Calculated properties

compound  case  functional  remark  thermochemical threshold energy at 0 K [eV]
the gas-phase dissociative electron attachment e⁻ + RuO2F2 → RuO2F + F⁻  -  B2GP-PLYP-D3(BJ)//ωB97X-D3(BJ)  not checked against measurements  -0.19
gas-phase ion-pair formation e⁻ + Ge(CH2Ph)Cl3 → Ge(CH2Ph)Cl2⁺ + Cl⁻ + e⁻  -  B2GP-PLYP-D3(BJ)//ωB97X-D3(BJ)  not checked against measurements  7.70
WHF2 + F⁺ + 2e⁻ channel in the electron ionization of gas-phase WHF3  -  B2GP-PLYP-D3(BJ)//ωB97X-D3(BJ)  not checked against measurements; a ground state's spin is unsure  22.96
gas-phase dissociative electron attachment e⁻ + SiF3(hfac) → SiF3 + hfac⁻  hfac: hexafluoroacetylacetonato  r2SCAN-D4//ωB97X-D3(BJ)  not checked against measurements  0.41
the gas-phase dissociative ionization e⁻ + Co(CO)3(NO) → Co(CO)3⁺ + NO + 2 e⁻  -  ωB97M-V//ωB97X-D3(BJ)  not checked against measurements; far from the other functionals; spin-contaminated  8.43
gas-phase dissociative ionization e⁻ + Hdmae → (CH3)2NCH2CH2 + OH⁺ + 2 e⁻  parent molecule: 2-dimethylaminoethanol  B2GP-PLYP-D3(BJ)//ωB97X-D3(BJ)  this method's mean absolute error is over its lab check's limit  16.90
the gas-phase dissociative electron attachment e⁻ + CF3COF → CF3CO + F⁻  parent molecule: trifluoroacetyl fluoride  r2SCAN-D4//ωB97X-D3(BJ)  not checked against measurements  1.77
the gas-phase ion-pair formation e⁻ + CH2I → CHI⁺ + H⁻ + e⁻  -  B2GP-PLYP-D3(BJ)//ωB97X-D3(BJ)  not checked against measurements  12.39
gas-phase dissociative ionization e⁻ + Mo(iPrCp)2H → Mo(iPrCp)2 + H⁺ + 2 e⁻  -  PBE0-D3(BJ)//ωB97X-D3(BJ)  not checked against measurements  16.20
gas-phase dissociative ionization e⁻ + SiMe3(nPr) → SiMe3⁺ + nPr + 2 e⁻  -  ωB97M-V//ωB97X-D3(BJ)  not checked against measurements  9.91
gas-phase DEA reaction MoHCl + e⁻ → MoCl⁻ + H  -  PBE0-D3(BJ)//ωB97X-D3(BJ)  not checked against measurements; a ground state's spin is unsure  1.22
the gas-phase dissociative ionization e⁻ + NiPr2 → (CH3)2CHNC(CH3)2 + H⁺ + 2 e⁻  parent molecule: diisopropylaminyl radical  PBE0-D3(BJ)//ωB97X-D3(BJ)  not checked against measurements  14.90
reaction SiClBr(g) + e⁻ → SiCl(g) + Br⁻(g)  -  B2GP-PLYP-D3(BJ)//ωB97X-D3(BJ)  not checked against measurements  0.46
gas-phase dissociative ionization e⁻ + HfF3(NMe2) → HfF2(NMe2)⁺ + F + 2 e⁻  -  CCSD(T)//ωB97X-D3(BJ)  not checked against measurements  13.72
electron-impact cracking of BBrI gas to BBr⁺ + I + 2e⁻  -  ωB97M-V//ωB97X-D3(BJ)  not checked against measurements  11.49
gas-phase dissociative ionization e⁻ + Ti(CH2SiMe3)Cl3 → TiCl3⁺ + CH2SiMe3 + 2 e⁻  -  ωB97M-V//ωB97X-D3(BJ)  not checked against measurements  11.44
gas-phase dissociative ionization e⁻ + MgMeCl → MgCl + CH3⁺ + 2 e⁻  -  B2GP-PLYP-D3(BJ)//ωB97X-D3(BJ)  not checked against measurements  12.41
gas-phase dissociative electron attachment e⁻ + LaCp3 → LaCp2⁻ + Cp  -  PBE0-D3(BJ)//ωB97X-D3(BJ)  not checked against measurements; a ground state's spin is unsure  3.61
gas-phase ion-pair formation e⁻ + RhMeF2 → RhF2⁻ + CH3⁺ + e⁻  -  PBE0-D3(BJ)//ωB97X-D3(BJ)  not checked against measurements  9.40
the gas-phase dissociative electron attachment e⁻ + CoCl2(py) → CoCl(py) + Cl⁻  py: pyridine  ωB97M-V//ωB97X-D3(BJ)  not checked against measurements  0.19
electron-impact cracking of TaOF2 gas to TaF2⁺ + O + 2e⁻  -  B2GP-PLYP-D3(BJ)//ωB97X-D3(BJ)  not checked against measurements  16.18
the gas-phase ion-pair formation e⁻ + SnF4(OH2) → SnF4⁻ + H2O⁺ + e⁻  -  B2GP-PLYP-D3(BJ)//ωB97X-D3(BJ)  not checked against measurements  10.71
gas-phase dissociative ionization e⁻ + InMe(NH2)2 → In(NH2)2 + CH3⁺ + 2 e⁻  -  r2SCAN-D4//ωB97X-D3(BJ)  not checked against measurements  12.55
CH + O⁺ + 2e⁻ channel in the electron ionization of gas-phase HCO  -  B2GP-PLYP-D3(BJ)//ωB97X-D3(BJ)  not checked against measurements  21.90